First-principles data

Compound, Symmetry, Case, Method, Remark, Result
triclinic YGaI₂Cl₂, P1̄, +2% (001) biaxial strain, r2SCAN+rVV10, -, longest distance from Ga to its first shell of neighbours 3.304 Å; strain normal to the (001) plane -1.497 %
orthorhombic AgGaO₂, Pna2₁, -1% (100) biaxial strain, r2SCAN, -, longest distance from Ga to its first shell of neighbours 1.853 Å; strain normal to the (100) plane 1.776 %
orthorhombic AlGaS₂Se, Cmc2₁, -1.6% (010) biaxial strain, HSE06+D3, -, longest distance from Ga to its first shell of neighbours 2.352 Å; strain normal to the (010) plane 1.485 %
monoclinic AlGaO₃, C2/c, +1.6% (001) biaxial strain, r2SCAN, -, longest distance from Ga to its first shell of neighbours 1.898 Å; strain normal to the (001) plane -1.229 %
orthorhombic YScGaN₃, Imm2, under an applied pressure of 5 GPa, r2SCAN, -, longest distance from Ga to its first shell of neighbours 2.325 Å; change in volume -2.447 %
orthorhombic Ga₃AlPAs₃, Pmm2, -, HSE06, -, longest distance from Ga to its first shell of neighbours 2.462 Å
orthorhombic Y₄Pt₃Ga, Pmm2, -, r2SCAN, -, longest distance from Ga to its first shell of neighbours 3.109 Å
Au7In2Ga2, C2/m, -0.5% biaxial strain in the (001) plane, PBEsol, -, longest distance from Ga to its first shell of neighbours 2.726 Å; strain normal to the (001) plane 0.766 %
Ni3AgCuGa3, Pmm2, -, r2SCAN, -, longest distance from Ga to its first shell of neighbours 2.835 Å
orthorhombic Ga₃Al₃N₅P, Pmm2, uniaxial strain ε = -1.5% along [010], r2SCAN, -, longest distance from Ga to its first shell of neighbours 1.980 Å; mean transverse strain 0.428 %
orthorhombic Sc₂Ga₃, Immm, -, r2SCAN, -, longest distance from Ga to its first shell of neighbours 2.534 Å
GaAl7P2As6, Pm, -1% biaxial strain in the (100) plane, HSE06, -, longest distance from Ga to its first shell of neighbours 2.467 Å; strain normal to the (100) plane 0.785 %
orthorhombic Mn₃Ir₄Ga, Pmmm, -, PBEsol, doubtful, longest distance from Ga to its first shell of neighbours 2.768 Å
Ga2Sn4BiAs, Aem2, +2.4% biaxial strain in the (001) plane, r2SCAN, -, longest distance from Ga to its first shell of neighbours 2.712 Å; strain normal to the (001) plane -2.384 %
orthorhombic In₂GaAlN₄, Amm2, uniaxial strain ε = -0.5% along [100], HSE06, -, longest distance from Ga to its first shell of neighbours 1.977 Å; mean transverse strain 0.135 %
monoclinic InAl₂GaSb₃As, Pm, -1% (001) biaxial strain, r2SCAN, -, longest distance from Ga to its first shell of neighbours 2.716 Å; strain normal to the (001) plane 0.641 %
Al2InGa5As7Sb, Pm, +1% uniaxial strain along [001], r2SCAN, -, longest distance from Ga to its first shell of neighbours 2.522 Å; mean transverse strain -0.193 %
CaGa4O7, C2/c, +0.5% uniaxial strain along [010], r2SCAN, -, longest distance from Ga to its first shell of neighbours 1.887 Å; mean transverse strain -0.165 %
orthorhombic GaAlPAs, Pmm2, under an applied pressure of 3 GPa, PBEsol, -, longest distance from Ga to its first shell of neighbours 2.408 Å; change in volume -3.492 %
PdGa2F8, C2/m, at 1 GPa, r2SCAN+rVV10, -, longest distance from Ga to its first shell of neighbours 2.001 Å; change in volume -1.691 %
monoclinic ordered Ga₀.₈Al₀.₂Sb, Cm, uniaxial strain ε = +0.75% along [0001], r2SCAN, -, longest distance from Ga to its first shell of neighbours 2.672 Å; mean transverse strain -0.141 %
monoclinic InGaSbAs, Cm, under an applied pressure of 1 GPa, r2SCAN, -, longest distance from Ga to its first shell of neighbours 2.702 Å; change in volume -1.752 %
orthorhombic InGa₄P₂As₃, Imm2, -, HSE06, -, longest distance from Ga to its first shell of neighbours 2.457 Å
orthorhombic Ga₂GeO₅, Pnnm, under an applied pressure of 10 GPa, r2SCAN, -, longest distance from Ga to its first shell of neighbours 2.045 Å; change in volume -6.270 %
orthorhombic Ga₂Te₅, Cmc2₁, uniaxial strain ε = +0.8% along [100], HSE06+D3, -, longest distance from Ga to its first shell of neighbours 2.687 Å
In2Ga3P4As, Cm, +2% uniaxial strain along [100], HSE06, -, longest distance from Ga to its first shell of neighbours 2.473 Å; mean transverse strain -0.474 %
orthorhombic Mg₆Pd₂AlGa, Pmm2, uniaxial strain ε = -0.5% along [010], r2SCAN, -, longest distance from Ga to its first shell of neighbours 3.001 Å; mean transverse strain 0.103 %
triclinic ScGaNb₂O₈, P1̄, +3% (010) biaxial strain, r2SCAN, -, longest distance from Ga to its first shell of neighbours 2.105 Å; strain normal to the (010) plane -2.761 %
monoclinic Ga₂Al₈P₄Sb₅As, C2, -1% (001) biaxial strain, HSE06, -, longest distance from Ga to its first shell of neighbours 2.603 Å; strain normal to the (001) plane 0.909 %
orthorhombic La₂Cu₂AlInGa₄, Pmm2, +0.75% (100) biaxial strain, r2SCAN, -, longest distance from Ga to its first shell of neighbours 3.050 Å; strain normal to the (100) plane -0.430 %
monoclinic FeGaI₆, Cm, under an applied pressure of 0.5 GPa, HSE06+D3, -, longest distance from Ga to its first shell of neighbours 2.662 Å; change in volume -8.772 %
Ga4AlInN6, Cmmm, -0.8% uniaxial strain along [001], HSE06, -, longest distance from Ga to its first shell of neighbours 2.167 Å; mean transverse strain 0.262 %